Ca3Ti2O7 (Cmcm, No. 63) | DFT (r2SCAN) | ΔE_f -3.39 eV/atom; vs observed: Ca3Ti2O7 (Cmc21): formation enthalpy -4004 kJ/mol, or -3.4582 eV/atom (298 K)
corundum-type In2O3 (R-3c, No. 167) | Meep, on r2SCAN with the gap of HSE06 | ER of the wire-grid polarizer (WGP) at 193 nm 13.4 dB | TM transmittance of the wire-grid polarizer at 193 nm 47 %
Ag2ZnSiO4 (Pc, No. 7) | DFT (r2SCAN) | hole effective mass in the heaviest direction 12.54 mₑ | vertical energy spacing from the valence band edge to the next band below 0.05 eV | smallest energy separation to the next band among states near the valence band maximum 0.00 eV | magnitude of the exchange splitting of the valence band edge 0.00 eV
HoCoGe (Pnma) | DFT (r2SCAN) | hardening of the highest Raman-active phonon for 1% linear compression 12.4 cm-1